r²SCAN predicts that V$_{4}$MoC$_{4}$ (vanadium molybdenum carbide) (I4/m) (remark: without LO-TO splitting) has a highest phonon wavenumber at q = 0 (without LO–TO splitting) of 736 1/cm.
r2SCAN+D3(BJ)-ATM gives LiNbO2 (P63/mmc) (+2% biaxial strain in the (10-10) plane) (remark: without LO-TO splitting) a highest phonon wavenumber at q = 0 (without LO–TO splitting) of 704 1/cm.
PBEsol predicts that Ti$_{3}$ReNi$_{2}$ intermetallic (P4/mmm) (+3% uniaxial strain along [100], other dimensions held) (remark: without LO-TO splitting) has a highest phonon wavenumber at q = 0 (without LO–TO splitting) of 301 1/cm.
r²SCAN predicts that Mn$_{2}$CoAl intermetallic (F-43m) (remark: without LO-TO splitting) has a highest phonon wavenumber at q = 0 (without LO–TO splitting) of 338 1/cm.
r²SCAN gives Cu2ZnHfS4 (I-42m) (remark: without LO-TO splitting) a highest phonon wavenumber at q = 0 (without LO–TO splitting) of 373 1/cm.
HSE06 predicts that Nb$_{2}$VMo intermetallic (Fm-3m) (remark: without LO-TO splitting) has a highest phonon wavenumber at q = 0 (without LO–TO splitting) of 255 1/cm.
r²SCAN predicts that MoRu (P-6m2) (remark: without LO-TO splitting) has a highest phonon wavenumber at q = 0 (without LO–TO splitting) of 136 1/cm.
PBEsol gives Cs2MgGeCl6 (Fm-3m) (on the lattice of Cs2CdGeCl6) (remark: without LO-TO splitting) a highest phonon wavenumber at q = 0 (without LO–TO splitting) of 249 1/cm.
r²SCAN predicts that Zn$_{2}$SiO$_{4}$-II (at 3 GPa) (remark: without LO-TO splitting) has a highest phonon wavenumber at q = 0 (without LO–TO splitting) of 944 1/cm.
PET-OMat-S (machine-learned potential) predicts that Sc$_{2}$NbZn intermetallic (P4/mmm) (-3.6% biaxial strain in the (100) plane) (remark: without LO-TO splitting) has a highest phonon wavenumber at q = 0 (without LO–TO splitting) of 241 1/cm.
MACE-MPA-0 (machine-learned potential) gives Pt$_{5}$Zn intermetallic (Cmmm) (remark: without LO-TO splitting) a highest phonon wavenumber at q = 0 (without LO–TO splitting) of 172 1/cm.
PET-OMAD-S (machine-learned potential) predicts that CdHg$_{2}$Zn$_{2}$Te$_{5}$ (cadmium mercury zinc telluride) (R3m) (remark: without LO-TO splitting) has a highest phonon wavenumber at q = 0 (without LO–TO splitting) of 184 1/cm.